First-principles data

1. LiMoOsAl (F-43m): r2SCAN+SOC volume 14 A^3/atom
2. Y3C2 (C2/m): HISS volume 22 A^3/atom
3. ScCuOS (R-3m): r²SCAN volume 14 A^3/atom
4. KSnH (Ama2), -1% isotropic strain within the (001) plane: GGA-PBEsol volume 26 A^3/atom
5. Ga3AlP2Bi2 (P3m1): PET-MAD-S 1.6 (machine-learned potential) volume 26 A^3/atom
6. CuPd2Sn (Fm-3m): PBEsol+D3(BJ)-ATM volume 15 A^3/atom
7. FrK4Br5 (Immm): HSE06 volume 40 A^3/atom
8. Cu2ZnI4 (I-42m), -1% uniaxial strain along [100]: r²SCAN volume 31 A^3/atom